Calculations on GdNbPt6 (Fm-3m) with r2SCAN yield a mean atomic volume of 16.5 A^3/atom.

Calculations on NaCo2GaSe4 (I-42m) with r2SCAN yield a site magnetic moment (max.) of 2.33 μ_B, a magnetisation μ$_{0M}$ of 0.00 T and an E(lowest non-FM order) − E(FM) of -107.5 meV per magnetic atom.

Measurements on NaFeO2 (Pna21) find a Néel temperature of 723 K (β, orthorhombic). Calculations on NaFeO2 (Pna21) (transition: Néel) with r2SCAN+rVV10 fit to orders, Monte Carlo yield an antiferromagnetic ordering temperature T_N by total-energy mapping of 1040 K.

Calculations on AlCo$_{3}$Y$_{2}$ (P4$_{3}$32, No. 212) with r2SCAN (remark: the magnetic order is undecided) yield a site magnetic moment (max.) of 1.56 μ_B, a magnetisation μ$_{0M}$ of 0.40 T, a magnitude of the spin polarization at the Fermi level of 18 % and an E(lowest non-FM order) − E(FM) of 3 meV per magnetic atom.

Measurements on KF (Fm-3m) find a band gap of 10.7 eV (rocksalt). Calculations on B1 potassium fluoride with DD-RSH-CAM yield a calculated bandgap energy of 12.71 eV.

Calculations on Rb2TiSiO5 (Cm) with r2SCAN yield a mass density of 3.21 g/cm³ and an E$_{coh}$ of 5.57 eV atom⁻¹.

Calculations on PbPd$_{2}$Dy$_{2}$ (P4/mbm, No. 127) with r2SCAN yield a formation energy per atom of -0.92 eV atom⁻¹.

With PBE, we obtain for LuCsSI$_{2}$ (Pnma, No. 62) a mean atomic volume of 40.7 A^3/atom.

With r2SCAN, we obtain for Ba2TaO3(BO3) (Cc) a bulk modulus of 99 GPa.

With r2SCAN, we obtain for BeSrSiO$_{4}$ (P6$_{3}$, No. 173) a mass density of 3.72 g/cm³, a decomposition energy (negative if stable) of 2 meV atom⁻¹ and an E$_{coh}$ of 6.27 eV atom⁻¹.

With r2SCAN+rVV10, we obtain for CsLu5Se8 (C2/m) a mass density of 6.89 g/cm³, a decomposition energy (negative if stable) of 4 meV atom⁻¹ and an E$_{coh}$ of 5.31 eV atom⁻¹.

With PBE, we obtain for BaLiRb$_{2}$Cl$_{5}$ (I4/mcm, No. 140) a magnetic moment of 0.00 Bohr magnetons per atom.

With r2SCANh, we obtain for Be$_{2}$CuLi$_{3}$Se$_{4}$ (I$\bar{4}$2m, No. 121) a calculated bandgap energy of 2.79 eV.

With r2SCAN, we obtain for Ba2Ca5 (I4/mmm) a mean atomic volume of 49.7 A^3/atom.

Calculations on Mo$_{4}$Sr$_{3}$O$_{13}$ (I4/mmm, No. 139) with r2SCAN yield a formation energy per atom of -2.54 eV atom⁻¹.

With PBEsol, we obtain for Mo$_{3}$TlSe$_{3}$ (P6$_{3}$/m, No. 176) a mean atomic volume of 21.9 A^3/atom.